Simulation summary

At the PBEsol level, Ca2AsH in P4/nmm (on the lattice of Ca2SbH) shows a bulk modulus of 28 GPa.